Simulation summary

- transformation of H3PO4 + Si(OH)3(OSiH3) into Si(OH)3(OP(O)(OH)2) + SiH3(OH) with H2O as the solvent, undissociated molecules at 1 mol/L in pure water, no explicit solvent: DLPNO-CCSD(T)/CBS//B3LYP-D4 plus ωB97M-V/SMD solvation (remark: checked against only a few measurements) Gibbs free energy change for the reaction at 25 °C 12.9 kJ/mol